CH3CH2CH2C(a) → CH2CH2CH2C(a) + H(a) on the Ir(111) facet by rev-vdW-DF2 (remark: not checked against measurements) => ΔE of reaction with adsorbates at infinite separation -0.06 eV